Simulation summary

Crystal  Space group  Case  Theory  Average outward relaxation of the first-neighbor shell around the defect [Å]  Maximum displacement of a host atom from its unrelaxed position [Å]
Ga6N4PAs  P3m1  neutral N vacancy (site 2 of 4), 36-atom cell  DFT (r2SCAN)  -0.026  0.287